Computed values

We ran PBEsol on an adatom of osmium on the (111)-oriented surface of CsCl-type OsAl terminated by aluminum atoms (unreconstructed, termination with the lowest surface energy) (remark: not checked against measurements; this ideal face wouldn't be stable in equilibrium) and found that its effective formation energy (against the bulk, stoichiometric crystal at 300 °C) is -0.12 eV.
When the surface reaction CH₃OH_ads → CH₃_ads + OH_ads over Ru(0001) is calculated with harmonic transition-state theory on optB88-vdW//rev-vdW-DF2 (remark: the same calculation in rev-vdW-DF2 missed its lab check on barriers), the log10 of the forward rate constant in s⁻¹ (200 °C) is -3.1, the log10 of the forward rate constant in s⁻¹ (300 °C) is -0.2, the log10 of the forward rate constant in s⁻¹ (400 °C) is 1.9, the log10 of the backward rate constant in s⁻¹ (300 °C, per site at unit coverages) is -7.9 and the log10 of the reaction probability per collision from the gas (300 °C) is -9.8.
When chlorine adsorbed on Rh(111) at a coverage of 0.25 monolayer is calculated with PBEsol (remark: the added element's arrangement is assumed), the work function is 5.0 eV.
We ran transition-state theory on rev-vdW-DF2//r2SCAN+rVV10 on methoxo(methyl)bis(methylcyclopentadienyl)hafnium adsorbed on a full inhibitor layer of pyridine (bound by pyridine → C5H4N* + ½ H2; 4.7 per nm²) on bare W(110) (1.48 nm² cell) (remark: not checked against measurements; with estimated vibrations) and found that its log10 of the rate constant of molecular desorption in s⁻¹ (150 °C) is 12.9.
When the aqueous conversion of [Co(C6H4NO2)(H2O)4]⁺ (octahedral, quartet, ligand bound by 1 carboxyl O and 1 ring N) to [Co(C6H4NO2)(H2O)3]⁺ (trigonal bipyramidal, quartet, ligand bound by 1 carboxyl O and 1 ring N) (balanced by liquid water; ligand, in any protonation state: picolinate) is calculated with PBE0-D3(BJ)/SMD//B3LYP-D4 with no outer waters (remark: not checked against measurements), the standard Gibbs energy change at 25 °C is 14.1 kJ/mol.
When the reaction [C4H9O3P]H* + MoO2Cl2 → [C4H9O3P]MoO2Cl* + HCl at a full inhibitor layer of butylphosphonic acid (bound by BuPO3H2 + OH* → PC4H10O3* + H2O; 0.7 per nm²) on methylated a-SiO₂ slab modeling SiOCH, bearing 2.8 Si-CH₃ groups and 1.4 OH groups per nm² (A = 1.45 nm² per cell) is calculated with HSE06-D3(BJ)//r2SCAN+rVV10 (remark: not checked against measurements; from a constrained structure, not a true saddle; one patch of a glass that a learned potential made; the constraint may raise the top; the slab may have a lower form), the transition-state energy (relative to the separated reactants) is -0.48 eV and the activation barrier (from the adsorbed state) is 0.61 eV.
We ran HSE06 ΔSCF on the mean line of the regular O atoms inside the amorphous SiO2 on the channel's lower face in a stack of Si(001)/SiO₂/Hf₀.₅Zr₀.₅O₂ stack (remark: one small model of the interface; includes this model's interface dipole) and found that its core-level O 1s binding energy (from the valence band maximum of Si, calibrated to one measured line) is 531.97 eV.
We ran HSE06 on Cu_Ti in anatase TiO₂ (lowest-energy configuration for each charge state) (remark: the supercell may bias an open shell's anisotropy; not checked against measurements) and found that its lowest principal value of the elastic dipole (positive if it expands the crystal) (charge -2, Fermi level at the valence band top) is 2.7 eV, its middle principal value of the elastic dipole (positive if it expands the crystal) (charge -2, Fermi level at the valence band top) is 6.8 eV and its highest principal value of the elastic dipole (positive if it expands the crystal) (charge -2, Fermi level at the valence band top) is 6.8 eV.
We ran ωB97M-V without VV10//ωB97X-D3(BJ) on gaseous MnCl2 (name: manganese dichloride) and found that its dipole moment is 0.00 D.
When an O vacancy (charge +1; the missing O was bonded to 2 In and 1 Zn; nearest metals Zn at 1.9 Å, In at 2.2 Å, In at 2.5 Å, Zn at 2.8 Å and Zn at 3.1 Å) in a-InGaZnO₄ (cooling rate 270 K/ps) is calculated with HSE06 on r2SCAN geometries (remark: not checked against measurements; a learned potential made the glass; this form is never the stable one in HSE06), the standard deviation of the whole ESR pattern from In, Ga and H hyperfine splittings is 326.9 mT, the standard deviation of the whole ESR pattern from In, Ga and H hyperfine splittings (without the nucleus that adds most) is 6.5 mT and the participation ratio of the spin (as a share of a cell of about 170 atoms) is 0.040.
We ran r2SCAN+rVV10//rev-vdW-DF2 on CH₃NCH₂ adsorbed on the Ni/Si termination of NiSi(111) (remark: the same calculation in rev-vdW-DF2 missed its lab check on binding energies) and found that its harmonic free energy of adsorption at 10 Pa (200 °C) is -1.33 eV, its harmonic free energy of adsorption at 10 Pa (300 °C) is -1.05 eV and its harmonic free energy of adsorption at 10 Pa (400 °C) is -0.77 eV.
We ran ωB97M-V/C-PCM//B3LYP-D4 on the OH⁻ pathway for Si–N cleavage of the SiO_xN_y model cluster Si(OSiH₃)₃-NHSiH₃ in water (3 additional explicit water molecules, 1 M etchant, associative mechanism) (remark: this method missed its lab check; the change with temperature is unreliable; ωB97M-V's Si-N barriers are far below those from measured etch rates) and found that its log10 of the Eyring rate per bond in s⁻¹ (80 °C, 1 mol/L of etchant) is 5.3.
When the reaction [C4H10O3Si]H* + Ru(EtCp)2 → [C4H10O3Si]Ru(EtCp)* + EtCpH (Ru(EtCp)2 = bis(ethylcyclopentadienyl)ruthenium) at a full inhibitor layer of butyltrihydroxysilane (bound by Si(nBu)(OH)3 + NH2* → SiC4H11O3* + NH3; 3.4 per nm²), less one molecule per cell, on a-Si₃N₄ with an areal density of 4.3 per nm² for NH₂ and 4.3 per nm² for NH (A = 1.16 nm² per cell) is calculated with HSE06-D3(BJ)//r2SCAN+rVV10 (remark: not checked against measurements; its edge-sharing tetrahedra may be unusually reactive; one patch of a glass that a learned potential made; the reference layer relaxed to a lower form; the slab has a lower form), the transition-state energy (relative to the separated reactants) is 1.29 eV, the activation barrier (from the adsorbed state) is 2.58 eV, the reaction energy (from the separated reactants to the adsorbed products) is 0.38 eV and the reaction energy (from the separated reactants to the separated products) is 2.07 eV.
When dichlorodimethylsilane adsorbed on non-crystalline Al₂O₃ with 7.2 surface OH groups per square nanometer (A = 1.11 nm² per cell) is calculated with rev-vdW-DF2//r2SCAN+rVV10 (remark: not checked against measurements; one patch of a glass that a learned potential made; the slab has a lower form), the molecular adsorption energy (negative if bound) is -0.80 eV.
When LuPdAl (P6̄2m) is calculated with PBEsol + Boltzmann transport (remark: the same calculation in r2SCAN missed its lab check; the lattice has imaginary phonons at 295 K in one or more functionals), the phonon-limited resistivity at 673 K (along a) is 95.6 μΩ cm, the phonon-limited resistivity at 673 K (along c) is 40.3 μΩ cm and the phonon-limited resistivity at 673 K (averaged over directions) is 65.6 μΩ cm.
When acetic acid adsorbed on hydroxylated monoclinic HfO2(-111), with 2.3 terminal OH, 2.3 bridging OH and 2.3 H2O per nm² (coverage 0.76 per nm², intact) is calculated with ωB97M-V//r2SCAN+rVV10 (remark: not checked against measurements; at best metastable, as a reacted form is lower in r2SCAN+rVV10), the adsorption energy (negative if bound) is -1.45 eV.
We ran r²SCAN on Ir at an Ni site in a-Ni₆₀Nb₄₀ (mean value over the sites sampled) (remark: this method missed its lab check; a learned potential made the glass; only 2 sites gave a value; sites were chosen for an easy hop of the host's atom) and found that its activation energy of the vacancy hop relative to Ni's own (barrier difference less binding) is -0.02 eV.
When the Σ43 (761)[-111] symmetric tilt grain boundary in fcc Ir is calculated with PBEsol + spin-orbit coupling + Landauer transport (remark: the same calculation in r2SCAN missed its lab check), the specific resistance is 0.458 fΩ m², the mean electron reflection probability is 46.8 % and the Landauer conductance per area is 1.022 ×10¹⁵ S/m².
We ran transition-state theory on rev-vdW-DF2//r2SCAN+rVV10 on the reaction MoO2Cl2 → MoO2Cl* + Cl* at a full inhibitor layer of diethyl sulfide (bound by Et2S → C2H5S* + C2H5*; 2.2 per nm²), less one molecule per cell, on clean TiN(100) (1.78 nm² surface unit cell, gas-phase pressure of 10 Pa) (remark: not checked against measurements; from a constrained structure, not a true saddle; with estimated vibrations) and found that its Arrhenius activation energy of the reaction from the adsorbed state (400 °C) is 1.27 eV, its log10 of the rate constant of the reaction from the adsorbed state in s⁻¹ (400 °C) is 3.7, its log10 of the reverse rate constant in s⁻¹ (400 °C) is 7.2 and its log10 of the forward rate per site in s⁻¹, ignoring the reverse reaction (400 °C) is 3.6.
When the reaction HfCl4 → HfCl4* (between the inhibitors) at a full inhibitor layer of (dimethylamino)trimethylsilane (bound by SiMe3(NMe2) → SiC3H9* + C2H6N*; 1.3 per nm²) on clean C54-TiSi₂(001) (A = 1.57 nm² per cell) is calculated with optB88-vdW//r2SCAN+rVV10 (remark: not checked against measurements; the inhibitors move aside, over an unknown barrier; the slab has a lower form), the reaction energy (from the separated reactants to the adsorbed products) is -2.13 eV.
When an O atom (bonded to 1 Al at 1.75 Å and 3 Ru at 2.07 to 2.23 Å; 1.5 Å outside the electrode's outer plane) in a stack of amorphous Al2O3 between Ru(0001) electrodes is calculated with r2SCAN ΔSCF (remark: atoms' shifts narrowly missed their lab check; one small model of the interface; the stack has a lower, rebuilt form; the shift's zero is unsure by a few tenths of an eV), the core-level O 1s binding-energy shift (relative to the mean line 3 to 5.5 Å from the metal in the amorphous Al2O3) is -0.89 eV.
We ran ωB97X-D3(BJ) on the pre-reaction complex of the gas-phase ligand exchange Ga(CH₃)₃ + Zn(C₂H₅)₂ → Ga(C₂H₅)(CH₃)₂ + Zn(C₂H₅)(CH₃) (singlet spin state) and found that its Ga-C distance (bond that the reaction breaks) is 2.00 Å, its Ga-C Mayer bond order (bond that the reaction breaks) is 0.96, its Zn-C distance (bond that the reaction breaks) is 2.00 Å, its Zn-C Mayer bond order (bond that the reaction breaks) is 0.86, its Ga-C distance (bond that the reaction forms) is 2.58 Å and its Ga-C Mayer bond order (bond that the reaction forms) is 0.14.
We ran rev-vdW-DF2//r2SCAN+rVV10 on the etch step (*Ge)2(*GeH)SiH + H2O(g) → (*Ge)(*GeH)SiH(OH) + *GeH (H2O breaking the Si-Ge back bond) on (2×1) Si₀.₅Ge₀.₅(100) with one hydrogen atom chemisorbed on each atom of the surface dimers (Si center, neighbors before reaction H (1.49 Å), Ge (2.38 Å), Ge (2.39 Å) and Ge (2.45 Å), scission of the 2.39 Å bond, 1.22 nm² cell) (remark: not checked against measurements; one random arrangement of the alloy) and found that its adsorption energy before reaction (negative if bound) is -0.21 eV, its reaction energy (from the separated reactants to the product) is 0.00 eV and its reaction energy (from the separated reactants to the product, at the best site found) is -0.06 eV.
We ran ωB97M-V//ωB97X-D3(BJ) on loss of CO from gas-phase Rh(SiH₃)(CO)₂⁺ to form Rh(SiH₃)(CO)⁺ (remark: not checked against measurements) and found that its dissociation energy at 0 K is 1.34 eV.
We ran r2SCAN-D4//ωB97X-D3(BJ) on gaseous Ru(OMe)3 (name: trimethoxoruthenium) (remark: not checked against measurements) and found that its vertical ionization energy is 7.44 eV, its adiabatic ionization energy is 7.22 eV and its vertical electron affinity is 0.62 eV.
We ran r2SCAN+rVV10 + spin-orbit coupling on Si on Mo's site in free-standing monolayer MoSi2N4 (remark: such values missed their lab check) and found that its transition level above valence band (-1/-2) is 1.70 eV, its transition level below conduction band (-1/-2) is 0.21 eV and its transition level relative to the vacuum level (-1/-2) is -3.78 eV.
When the etch reaction CoCl2(s) + 2 HCOOH(g) → Co(HCOO)2(g) + 2 HCl(g) of CoCl₂ bulk (R-3m) is calculated with ωB97M-V//r2SCAN+rVV10 (remark: only r2SCAN+rVV10 has a lab check's verdict), the overall reaction energy per atom removed is 2.67 eV.
When P42/nmc-phase Hf₀.₅Zr₀.₅O₂ whose cation sites are 18.8% Sm and whose O sites are 4.69% vacant, the vacancies compensating the dopant (unstressed, disorder represented by a single Hf₁₃Zr₁₃Sm₆O₆₁ quasirandom cell) is calculated with PBEsol (remark: not checked against measurements; the tetragonal cell is distorted, and is tetragonal only on average; nearer to cubic than to tetragonal; 4f levels left out), the calculated band gap (counting any defect levels) is 3.6 eV.
We ran ωB97X-D3(BJ) on the gas-phase ligand exchange Ni(tmeda)Cl2 + SiH2Cl2 → NiH(tmeda)Cl + SiHCl3 (tmeda: tetramethylethylenediamine) and found that its activation entropy at 298 K and 1 bar (from separated reactants, triplet path) is -191.6 J/(mol K) and its zero-point contribution to the activation enthalpy (from separated reactants, triplet path) is 7.1 kJ/mol.
When a Ru atom (bonded to 8 C) of intact adsorbed RuCpEt(CO)2 on O-covered Mo(110) (0.50 ML, threefold sites, 2×1) (surface coverage 0.89 nm⁻²) is calculated with r2SCAN ΔSCF on r2SCAN+rVV10 geometries (remark: its lab check passed, but had no case like this; its calibration, in a metal, may not carry over; less sure for a transition metal in a compound), the core-level Ru 3d5/2 binding energy (from the Fermi level, calibrated to one measured line) is 280.61 eV.
We ran HSE06 on r2SCAN geometries on an O atom (neighbours Zn at 1.90 Å (which has 4 O), Zn at 1.97 Å (4 O), Zn at 1.98 Å (3 O), Zn at 1.99 Å (5 O); 3.06 Å from the defect) at an O vacancy holding one H (charge +1; as H on metal; the missing O was bonded to 4 Zn; nearest metals Zn at 2.0 Å, Zn at 2.0 Å, Zn at 2.0 Å, Zn at 3.0 Å and Zn at 3.4 Å) in a-InGaZnO (In:Ga:Zn = 1:1:4) (remark: such values missed their lab check; a learned potential made the glass) and found that its quadrupole coupling C_Q of ¹⁷O is -1.58 MHz and its field-gradient asymmetry η is 0.73.
We ran optB88-vdW//rev-vdW-DF2 on the decomposition Al(CH₃)F₂* → Al(CH₃)F* + F* over Al-terminated γ-TiAl(110) (remark: the same calculation in rev-vdW-DF2 missed its lab check) and found that its activation barrier from the adsorbed reactant is 0.63 eV and its energy of the transition state relative to the gas-phase reactant is -1.29 eV.